Computed values

Within r2SCAN, La8Zn2Al in C2/m, monoclinic is found to have a formation energy per atom of -0.18 eV atom⁻¹.
Within r2SCAN, LaCuGa2Al in I-4m2, tetragonal is found to have a formation energy per atom of -0.58 eV atom⁻¹.
SrAg2Si2 in I4/mmm was studied in r2SCAN, where its formation energy per atom equals -0.31 eV atom⁻¹.
SrCeInBr6 in P-31c, trigonal was studied in r2SCAN+U, where its formation energy per atom equals -1.94 eV atom⁻¹.
PbSnCl6 in R-3, rhombohedral was studied in r2SCAN+rVV10, where its formation energy per atom equals -1.28 eV atom⁻¹.
Within r2SCAN+U, magnesium ferrite in C2/m, monoclinic is found to have a formation energy per atom of -2.01 eV atom⁻¹. Experiment gives MgFe2O4 (Fd-3m) a formation enthalpy of -2.168 eV/atom (298 K).
Within r2SCAN+U+rVV10, RbNiRhBr6 in P312, trigonal is found to have a formation energy per atom of -0.88 eV atom⁻¹.
Within r2SCAN+U, Mg30CoNbO32 in P4/mmm, tetragonal is found to have a formation energy per atom of -2.93 eV atom⁻¹.
Within r2SCAN, Zr2RhGe2 in P4/mbm is found to have a formation energy per atom of -0.91 eV atom⁻¹.
Within r2SCAN, Na3Y3NpS8 in R-3m, rhombohedral is found to have a formation energy per atom of -2.08 eV atom⁻¹.
Within r2SCAN, Fe2HfSb in Fm-3m, cubic is found to have a formation energy per atom of -0.09 eV atom⁻¹.
Rh2AuGa in P4/mmm, tetragonal was studied in r2SCAN, where its formation energy per atom equals -0.30 eV atom⁻¹.
AcMo(PO4)2 in P-3 was studied in r2SCAN+U, where its formation energy per atom equals -2.87 eV atom⁻¹.
LaCuAl in P-62m, hexagonal was studied in r2SCAN, where its formation energy per atom equals -0.39 eV atom⁻¹.
Mg14MnFeO16 in Pmmm, orthorhombic was studied in r2SCAN+U, where its formation energy per atom equals -2.87 eV atom⁻¹.
Within r2SCAN, TiNi12Sn3 in P4/mmm, tetragonal is found to have a formation energy per atom of -0.21 eV atom⁻¹.